Relaxed structures from a DFT study of the reaction SiHCl3(g) → SiCl3* + H* (dissociative adsorption) at facing atoms of two dimer rows (bare Si and bare Si) on clean Si(001)-2×1

They can include metastable forms, forms that only their symmetry keeps from distorting, and reference structures, such as a clean host or a free molecule. Many lattices were held, and may come from another functional. Learned potentials proposed many of the starting structures, and made any amorphous part.

A slab (3 Cl, 33 H and 113 Si atoms), relaxed in r2SCAN+rVV10 with the first 64 atoms held:
149
Lattice="15.3748 0 0 0 15.3748 0 0 0 25" pbc="T T F"
H 1.922 0.789 6
H 5.766 0.789 6
H 9.609 0.789 6
H 13.453 0.789 6
H 1.922 3.055 6
H 5.766 3.055 6
H 9.609 3.055 6
H 13.453 3.055 6
H 1.922 4.633 6
H 5.766 4.633 6
H 9.609 4.633 6
H 13.453 4.633 6
H 1.922 6.899 6
H 5.766 6.899 6
H 9.609 6.899 6
H 13.453 6.899 6
H 1.922 8.476 6
H 5.766 8.476 6
H 9.609 8.476 6
H 13.453 8.476 6
H 1.922 10.742 6
H 5.766 10.742 6
H 9.609 10.742 6
H 13.453 10.742 6
H 1.922 12.32 6
H 5.766 12.32 6
H 9.609 12.32 6
H 13.453 12.32 6
H 1.922 14.586 6
H 5.766 14.586 6
H 9.609 14.586 6
H 13.453 14.586 6
Si 1.922 1.922 6.968
Si 5.766 1.922 6.968
Si 9.609 1.922 6.968
Si 13.453 1.922 6.968
Si 1.922 5.766 6.968
Si 5.766 5.766 6.968
Si 9.609 5.766 6.968
Si 13.453 5.766 6.968
Si 1.922 9.609 6.968
Si 5.766 9.609 6.968
Si 9.609 9.609 6.968
Si 13.453 9.609 6.968
Si 1.922 13.453 6.968
Si 5.766 13.453 6.968
Si 9.609 13.453 6.968
Si 13.453 13.453 6.968
Si 0 1.922 8.327
Si 3.844 1.922 8.327
Si 7.687 1.922 8.327
Si 11.531 1.922 8.327
Si 0 5.766 8.327
Si 3.844 5.766 8.327
Si 7.687 5.766 8.327
Si 11.531 5.766 8.327
Si 0 9.609 8.327
Si 3.844 9.609 8.327
Si 7.687 9.609 8.327
Si 11.531 9.609 8.327
Si 0 13.453 8.327
Si 3.844 13.453 8.327
Si 7.687 13.453 8.327
Si 11.531 13.453 8.327
Si 3.859 0 9.685
Si 7.623 0 9.681
Si 11.547 0.001 9.683
Si 15.308 0 9.679
Si 3.908 3.843 9.681
Si 7.67 3.843 9.684
Si 11.595 3.843 9.679
Si 15.358 3.844 9.683
Si 3.859 7.687 9.684
Si 7.624 7.688 9.681
Si 11.546 7.687 9.684
Si 15.309 7.688 9.68
Si 3.911 11.531 9.681
Si 7.672 11.531 9.684
Si 11.598 11.531 9.679
Si 15.36 11.531 9.683
Si 1.886 -0.001 10.935
Si 9.578 0.001 10.937
Si 1.952 3.845 10.937
Si 9.64 3.842 10.935
Si 1.888 7.688 10.936
Si 9.578 7.688 10.94
Si 1.956 11.532 10.936
Si 9.644 11.534 10.934
Si 5.737 0.001 11.14
Si 5.793 3.841 11.141
Si 13.482 3.843 11.137
Si 5.737 7.687 11.139
Si 13.423 7.689 11.14
Si 5.795 11.533 11.141
Si 13.482 11.532 11.138
Si 13.423 15.373 11.14
Si 1.916 1.921 12.26
Si 9.606 1.922 12.265
Si 1.919 5.767 12.262
Si 9.611 5.762 12.262
Si 1.92 9.61 12.26
Si 9.614 9.613 12.26
Si 1.92 13.453 12.262
Si 9.613 13.455 12.261
Si 13.452 1.922 12.545
Si 5.762 5.764 12.546
Si 13.454 5.764 12.544
Si 5.763 9.609 12.547
Si 13.449 9.613 12.547
Si 5.767 13.455 12.549
Si 13.449 13.45 12.548
Si 5.765 1.92 12.552
Si 0.103 1.815 13.798
Si 7.794 1.805 13.806
Si 3.73 2.029 13.794
Si 11.425 2.027 13.795
Si 3.734 5.665 13.798
Si 11.428 5.654 13.794
Si 0.104 5.873 13.799
Si 7.791 5.858 13.793
Si 0.104 9.507 13.794
Si 7.798 9.505 13.783
Si 3.735 9.72 13.796
Si 11.423 9.73 13.804
Si 11.423 13.333 13.803
Si 3.736 13.353 13.796
Si 0.103 13.559 13.796
Si 7.803 13.553 13.788
Si 2.843 0.003 14.535
Si 0.985 3.844 14.534
Si 8.681 3.834 14.535
Si 2.849 7.694 14.534
Si 10.559 7.69 14.52
Si 0.99 11.533 14.532
Si 10.552 15.367 14.528
Si 8.66 11.527 14.568
Si 3.211 3.846 15.248
Si 8.337 7.683 15.22
Si 3.216 11.538 15.248
Si 0.618 -0.001 15.256
Si 10.907 3.842 15.256
Si 0.622 7.693 15.252
Si 10.906 11.532 15.287
Si 8.33 15.36 15.254
H 5.663 9.194 16.505
Cl 6.889 11.719 17.153
Si 6.048 9.932 17.716
Cl 7.405 8.891 18.795
Cl 4.423 10.298 18.863

A slab (3 Cl, 33 H and 113 Si atoms), relaxed in r2SCAN+rVV10 with the first 64 atoms held:
149
Lattice="15.3748 0 0 0 15.3748 0 0 0 25" pbc="T T F"
H 1.922 0.789 6
H 5.766 0.789 6
H 9.609 0.789 6
H 13.453 0.789 6
H 1.922 3.055 6
H 5.766 3.055 6
H 9.609 3.055 6
H 13.453 3.055 6
H 1.922 4.633 6
H 5.766 4.633 6
H 9.609 4.633 6
H 13.453 4.633 6
H 1.922 6.899 6
H 5.766 6.899 6
H 9.609 6.899 6
H 13.453 6.899 6
H 1.922 8.476 6
H 5.766 8.476 6
H 9.609 8.476 6
H 13.453 8.476 6
H 1.922 10.742 6
H 5.766 10.742 6
H 9.609 10.742 6
H 13.453 10.742 6
H 1.922 12.32 6
H 5.766 12.32 6
H 9.609 12.32 6
H 13.453 12.32 6
H 1.922 14.586 6
H 5.766 14.586 6
H 9.609 14.586 6
H 13.453 14.586 6
Si 1.922 1.922 6.968
Si 5.766 1.922 6.968
Si 9.609 1.922 6.968
Si 13.453 1.922 6.968
Si 1.922 5.766 6.968
Si 5.766 5.766 6.968
Si 9.609 5.766 6.968
Si 13.453 5.766 6.968
Si 1.922 9.609 6.968
Si 5.766 9.609 6.968
Si 9.609 9.609 6.968
Si 13.453 9.609 6.968
Si 1.922 13.453 6.968
Si 5.766 13.453 6.968
Si 9.609 13.453 6.968
Si 13.453 13.453 6.968
Si 0 1.922 8.327
Si 3.844 1.922 8.327
Si 7.687 1.922 8.327
Si 11.531 1.922 8.327
Si 0 5.766 8.327
Si 3.844 5.766 8.327
Si 7.687 5.766 8.327
Si 11.531 5.766 8.327
Si 0 9.609 8.327
Si 3.844 9.609 8.327
Si 7.687 9.609 8.327
Si 11.531 9.609 8.327
Si 0 13.453 8.327
Si 3.844 13.453 8.327
Si 7.687 13.453 8.327
Si 11.531 13.453 8.327
Si 3.859 0 9.684
Si 7.624 0 9.68
Si 11.55 0.001 9.682
Si 15.309 0 9.681
Si 3.908 3.843 9.68
Si 7.672 3.844 9.683
Si 11.596 3.843 9.68
Si 15.358 3.844 9.684
Si 3.859 7.687 9.684
Si 7.624 7.688 9.682
Si 11.544 7.688 9.686
Si 15.308 7.688 9.682
Si 3.91 11.531 9.679
Si 7.673 11.531 9.683
Si 11.598 11.53 9.678
Si 15.359 11.531 9.684
Si 9.581 0.004 10.933
Si 1.953 3.844 10.936
Si 9.642 3.844 10.936
Si 1.889 7.686 10.937
Si 9.576 7.691 10.944
Si 1.956 11.531 10.936
Si 9.645 11.531 10.934
Si 1.888 15.372 10.938
Si 5.737 -0.001 11.137
Si 5.794 3.84 11.138
Si 13.481 3.842 11.139
Si 5.737 7.686 11.139
Si 13.421 7.688 11.142
Si 5.795 11.531 11.138
Si 13.482 11.531 11.14
Si 13.424 15.372 11.141
Si 1.918 1.921 12.26
Si 9.608 1.923 12.263
Si 1.919 5.765 12.263
Si 9.61 5.764 12.264
Si 1.92 9.609 12.259
Si 9.611 9.615 12.268
Si 1.924 13.45 12.265
Si 9.618 13.457 12.251
Si 5.766 1.919 12.547
Si 13.451 1.92 12.549
Si 5.763 5.762 12.544
Si 13.451 5.764 12.547
Si 5.764 9.608 12.546
Si 5.768 13.452 12.543
Si 13.446 9.612 12.551
Si 13.449 13.449 12.55
Si 0.105 1.816 13.799
Si 7.793 1.805 13.8
Si 3.735 2.029 13.793
Si 11.422 2.023 13.798
Si 3.736 5.661 13.797
Si 11.425 5.655 13.8
Si 0.104 5.869 13.799
Si 7.791 5.86 13.793
Si 0.106 9.506 13.794
Si 7.794 9.504 13.793
Si 3.736 9.718 13.794
Si 11.42 9.729 13.81
Si 3.743 13.348 13.799
Si 11.419 13.332 13.802
Si 0.105 13.558 13.798
Si 7.808 13.55 13.767
Si 2.854 0 14.531
Si 0.992 3.842 14.534
Si 8.677 3.834 14.534
Si 2.853 7.69 14.533
Si 10.55 7.69 14.525
Si 0.991 11.532 14.534
Si 10.539 15.364 14.525
Si 8.653 11.528 14.578
Si 0.628 7.69 15.249
Si 8.326 7.68 15.232
Si 8.315 15.354 15.243
Si 0.629 -0.001 15.252
Si 3.218 3.843 15.251
Si 10.901 3.839 15.256
Si 3.219 11.533 15.251
Si 10.905 11.534 15.293
H 5.696 9.413 16.655
Cl 7.035 11.933 17.074
Si 6.196 10.195 17.792
Cl 7.614 9.174 18.807
Cl 4.691 10.695 19.044
